First-principles data

B in place of one Ti atom 4.2 Å below the Al-terminated γ-TiAl(110) surface, indices of the four-atom cell
functional: r²SCAN+rVV10 on rescaled rev-vdW-DF2 geometries
remark: the same calculation in rev-vdW-DF2 missed its lab check on pure metals; the slab may have a lower magnetic state
energy change on replacing one titanium atom with boron drawn from gaseous BH<sub>3</sub> less 3/2 H<sub>2</sub>, the removed atom going to solid titanium: 0.89 eV